PBE run on orthorhombic O8Ta3W(010) surface (Cmmm), t_film = 10.6 Å finished: surface energy σ = 1.27 J/m²
PET-OMat-S (machine-learned potential) run on monoclinic ordered TiSi0.5Ge0.5(010) surface (C2/m), t_film = 7.3 Å finished: surface energy σ = 1.54 J/m²
PET-OMat-S+D3(BJ) (machine-learned potential) run on Ga3PSb2 (Imm2), (100) surface, 6.2 Å film finished: surface energy σ = 0.74 J/m²
PET-OMat-S (machine-learned potential) run on TiPdSi2 (P21/m), (001) surface, 13.7 Å film finished: surface energy σ = 1.68 J/m²
PBE run on orthorhombic IrPdSi2(100) surface (Pmn21), t_film = 5.2 Å finished: surface energy σ = 1.79 J/m²
PBEsol run on cubic FeNbSb(110) surface (F-43m), t_film = 6.2 Å finished: surface energy σ = 2.23 J/m²
PBE+D4 run on Au (Fm-3m), (111) surface, 9.4 Å film finished: surface energy σ = 1.24 J/m² [experiment: Au (Fm-3m): mean surface energy = 1.4 J/m² (solid-vapor)]
CHGNet 0.3.0 (machine-learned potential) run on hexagonal InMo3Se3(0001) surface (P63/m), t_film = 8.9 Å finished: surface energy σ = 0.53 J/m²
PBE run on orthorhombic FeNi3(100) surface (Pmmn), t_film = 6.1 Å finished: surface energy σ = 2.00 J/m²
r²SCAN run on tetragonal ordered Hf0.5Ti0.5O2(100) surface (I-4m2), t_film = 5.8 Å (remark: doubtful: it includes the strain energy of another functional's geometry) finished: surface energy σ = 0.95 J/m²
PBEsol run on rock-salt AgCl (Fm-3m), (001) surface, 8.4 Å film finished: surface energy σ = 0.28 J/m²
PBE run on trigonal AsGaInN(11-20) surface (P3m1), t_film = 3.7 Å finished: surface energy σ = -0.13 J/m²
PET-OMat-S (machine-learned potential) run on trigonal PbSi2(11-20) surface (P3m1), t_film = 4.2 Å finished: surface energy σ = 0.59 J/m²
EAM (force field) run on hcp Ag(11-20) surface (P63/mmc), t_film = 5.9 Å finished: surface energy σ = 0.76 J/m² [experiment: Ag (Fm-3m): mean surface energy = 1.14 J/m² (crystal-vapour)]
r²SCAN run on CsCl-type LaZn(110) surface, t_film = 8.0 Å (remark: doubtful: it includes the strain energy of another functional's geometry) finished: surface energy σ = 0.83 J/m²
PBE run on Fe2Co5 (C2/m), (100) surface, 7.9 Å film finished: surface energy σ = 2.67 J/m²